Calculated properties

r2SCAN meta-GGA predicts that a hole trapped by its own lattice distortion in α-PbO2-type germanium oxide has a trapping energy E_trap of 0.62 eV, an E_t − E_v of 1.77 eV and a lattice distortion energy of 1.15 eV.
r2SCAN+rVV10 predicts that V_P^0 in TaPNCl7 (P21/c, monoclinic) (P-rich conditions) has a defect formation enthalpy ΔH_f of 5.81 eV.
r2SCAN meta-GGA predicts that the (100) surface of Y6Mg5Zn (Cmmm) (ending in Y6Mg5Zn over Y6Mg5Zn) has a specific surface energy of 1.03 J m⁻².
r2SCAN with HSE06 band edges predicts that N_S in KAg5S3 (P-62c, hexagonal) (Wyckoff site 6h, x = 0.45, y = 0.22, z = 0.25, growth conditions giving the lowest defect formation energy) has a formation energy for E_F in the middle of the band gap of 4.30 eV.